DFT results

Crystal; Space group; System; Functional; Remark; Result
a-InGaZnO4 (6.9 OH/nm²); -; "reaction O-H* + O-TiCl3* → (O)2TiCl2* + HCl (later ligand exchange; following O-H* + TiCl4 → O-TiCl3* + HCl; the grafted Ti is bonded to one O and one OH of the surface), 1.16 nm² surface cell"; r2SCAN+rVV10; one patch of a glass that a learned potential made; "vacuum-referenced highest occupied level of the unreacted slab -6.51 eV; slab LUMO energy relative to vacuum before the reaction step -4.71 eV; Δμ_z per cell at the TS relative to the surface before reaction (z along the outward normal) -0.04 e Å"
orthorhombic RhSi; Pnma, #62; vacancy-mediated migration of Ag, substitutional on the Rh site, paired with a Rh vacancy, b < a < c setting; optB86b-vdW on r2SCAN geometries; not checked against measurements; binding energy of the solute–vacancy pair (positive values mean binding) 0.36 eV
the 180° domain wall on (11-20) in R3c LiNbO3; -; the Y wall, at -1% biaxial strain across the polar axis; HSE06 on r2SCAN+rVV10 geometries; "not checked against measurements; may be too high, as this method prefers another route"; domain-wall sideways-motion barrier per unit area (entire wall advancing one step) 43.0 mJ/m²
Ni–ligand bond scission in Ni(CH3CH(CH3)NC(CH3)NC(CH3)CH3)* forming Ni* and CH3CH(CH3)NC(CH3)NC(CH3)CH3* on NiAl(100) with Al termination; -; -; RPBE//rev-vdW-DF2; an earlier saddle may be higher; barrier height from the adsorbed reactant to the transition state 1.19 eV
elementary step CH3CH(CH3)NCCH2* → CH3C(CH3)NCCH2* + H* on the Al/Cu-terminated η2-CuAl(001) surface, with cell axes ordered b < c < a; -; -; harmonic transition-state theory on r2SCAN+rVV10//rev-vdW-DF2; the same calculation in rev-vdW-DF2 missed its lab check on barriers; "log₁₀ of the forward rate constant k_f (s⁻¹) at 200 °C 4.1; log₁₀ of the forward rate constant k_f (s⁻¹) at 300 °C 5.7; log₁₀ of the forward rate constant k_f (s⁻¹) at 400 °C 6.9; log₁₀(k_−1/s⁻¹), reverse step, per site with θ = 1 for each reacting adsorbate, T = 300 °C 10.3; log10 γ at 300 °C, γ = reaction probability per gas-surface collision 0.0"
hexagonal NNb; P-6m2, #187; solute Mn atoms, rich limits from the elemental reference phases or the onset of spontaneous vacancy formation, neglecting secondary compound phases; RPBE on r2SCAN geometries; not checked against measurements; "equilibrium activation energy for diffusion by the interstitial mechanism, relative to its most stable site (Nb-rich limit) 7.19 eV; equilibrium activation energy for diffusion by the interstitial mechanism, relative to its most stable site (N-rich limit) 9.10 eV"
(0001)-oriented hexagonal La2O3 with a hydroxylated surface carrying 10.0 OH sites per nm²; -; "C atom (in C2H5Zn; bonded to 3 H and C) of the adsorbed product of the step O-H* + ZnEt2 → O-ZnEt* + C2H6, surface coverage 0.83 nm⁻²"; r2SCAN on r2SCAN+rVV10 geometries; "one of several forms of this termination; the surface is metastable, as it has a lower form; the product may have lower forms"; Bader charge on C in the ground state 0.04 e
ordered Hf0.5Zr0.5O2; Pc, #7; La–H defect pair (La_Hf–H_i), polar orthorhombic phase, alternating Hf/Zr (001) layers, charge state 0; r²SCAN; -; "Bader effective charge of an individual O atom at a distance of 1.2 Å from the defect center -1.36 e; Bader effective charge of an individual O atom at a distance of 2.1 Å from the defect center -1.35 e; Bader effective charge of an individual O atom at a distance of 2.3 Å from the defect center -1.33 e; Bader effective charge of an individual O atom at a distance of 2.5 Å from the defect center -1.30 e; Bader effective charge of an individual Zr atom at a distance of 2.7 Å from the defect center 2.65 e; Bader effective charge of an individual O atom at a distance of 2.8 Å from the defect center -1.31 e"
hexagonal BN; -; Al incorporated on the B sublattice (Al_B), overall spin moment 1 μB when the defect charge is -1, 0 μB when it is -2; r²SCAN; one charge is never the lowest (negative U); "configuration coordinate displacement ΔQ for the -1/-2 transition 2.04 amu^½ Å; maximum atomic displacement between charge states -1 and -2 0.20 Å"
amorphous In-Ga-Zn oxide (In:Ga:Zn = 1:1:4); -; "Zn atom (bonded to 5 O; 2.41 Å from the defect) at interstitial H (charge +1; as a hydroxyl; nearest metals Zn at 2.4 Å, Zn at 2.4 Å, Zn at 2.4 Å, Zn at 2.6 Å and In at 2.7 Å)"; HSE06 on r2SCAN geometries; "such values missed their lab check; a learned potential made the glass; includes a lasting rearrangement of the glass"; ⁶⁷Zn quadrupolar coupling constant C_Q 14.7 MHz
wurtzite GaN; P63mc; Fe on Ga's site next to Zn on Ga's site, net spin 4 μB at charge 0 and 5 μB at charge -1, in a metastable form at charge 0; DD-r2SCAN; such values missed their lab check; "PL band width W(0 K) for electron capture by the 0 state 0.39 eV; emission FWHM at 0 K for hole capture in charge state -1 0.32 eV"
Si(100)-(2×1), with one OH and one H on each dimer, and every OH on the same side of the row; -; one impact of a neutral 25 eV Ar atom, incident along the normal, aimed at a point 0.1 Å from the highest Si atom, on a line that passes 0.97 Å from H 2.0 Å above the top and 0.73 Å from O 1.5 Å above the top, slab at 0 K, depths below the host's highest atom, negative above it; r2SCAN molecular dynamics; "the total energy wasn't well conserved; one trajectory, not a mean"; "ΔPE at 354.4 fs 11.78 eV; ΔPE at 395.7 fs 11.61 eV"